Calculated properties

cubic scandium oxide (#206), interstitial K diffusion, path: the lowest for long-range travel, charge +1
functional: r2SCAN
remark: a rival form or path lies close; not checked against measurements
lowest principal value of the migration dipole tensor, P_saddle − ⟨P_ground⟩ with the ground state averaged over its orientations (positive when it dilates the lattice): -1.0 eV
ΔP2 (ΔP1 ≤ ΔP2 ≤ ΔP3), principal values of the saddle-point elastic dipole minus the orientation-averaged ground-state dipole, positive = expansive: 6.7 eV
highest principal value of the activation elastic dipole tensor (saddle point minus orientation-averaged ground state, positive for expansion): 13.2 eV

cubic Y2O3 (Ia-3), Ru migration by the interstitial mechanism, path: the lowest for long-range travel, charge +2
functional: PBEsol
remark: a change of spin could lower the barrier; the supercell may bias an open shell's anisotropy; not checked against measurements
lowest principal value of the migration dipole tensor, P_saddle − ⟨P_ground⟩ with the ground state averaged over its orientations (positive when it dilates the lattice): -9.0 eV
ΔP2 (ΔP1 ≤ ΔP2 ≤ ΔP3), principal values of the saddle-point elastic dipole minus the orientation-averaged ground-state dipole, positive = expansive: 2.1 eV
highest principal value of the activation elastic dipole tensor (saddle point minus orientation-averaged ground state, positive for expansion): 13.9 eV